Computed values

GaAlNAs [P-4m2] was studied in LAK (remark: doubtful: it includes the strain energy of another functional's geometry), where its formation energy equals -0.4 eV/atom.
NiIn2 [I4/mcm] (lattice fixed to that of IrIn2) was studied in LDA (VWN), where its density of states within about 0.2 eV of the Fermi level equals 0.480 states/eV per atom.
Na2Mg2PAs [P4mm] was studied in PBEsol on HSE06 bands+SOC, where its electron mobility at 300 K (mean over directions) equals 233.0 cm²/(V s), its electron mobility at 300 K (in the basal plane) equals 257.1 cm²/(V s), its electron mobility at 300 K (along c) equals 184.9 cm²/(V s), its hole mobility at 300 K (mean over directions) equals 17.00 cm²/(V s), its hole mobility at 300 K (in the basal plane) equals 21.85 cm²/(V s) and its hole mobility at 300 K (along c) equals 7.292 cm²/(V s).
Within HSE06 hybrid DFT, Ag2Al2Se2TeS [P1] (pressure: 4 GPa) is found to have a calculated band gap of 2.4 eV.
PdAuIn2 [P-3m1] was studied in HSE12, where its density of states within about 0.2 eV of the Fermi level equals 0.352 states/eV per atom, its mean Fermi velocity equals 10.74 10⁵ m/s, its shear modulus (Hill average) equals 11.61 GPa, its Young's modulus (Hill average) equals 33.39 GPa, its elastic constant C11 equals 92.91 GPa and its elastic constant C12 equals 90.98 GPa.
NiSnO3 [R3c] was studied in r²SCAN50 (remark: not the ground state), where its largest spin moment on one atom equals 1.831 μB.
CaTi2Cu3 [P4/mmm] was studied in SevenNet-0 (machine-learned potential), where its formation energy equals -0.1 eV/atom.
Tl3VO4 [Imm2] was studied in DFT (PBEsol), where its formation energy equals -1.5 eV/atom.
Ga2AlNP2 [I-4m2] (+1.5% uniaxial strain along [001]) was studied in r2SCAN meta-GGA, where its volume equals 17 Å³/atom.
Within PBEsol+SOC, cobalt zirconium hexafluoride [R-3] (pressure: 3 GPa) is found to have a largest spin moment on one atom of 2.671 μB and a largest orbital moment on one atom, in size of 0.363 μB.
Within MACE-MPA-0 (machine-learned potential), BaBe2As2 [I4/mmm] is found to have a volume of 20 Å³/atom.
Within r2SCAN meta-GGA, TiMoGe [I4/mmm] is found to have a formation energy of -0.5 eV/atom.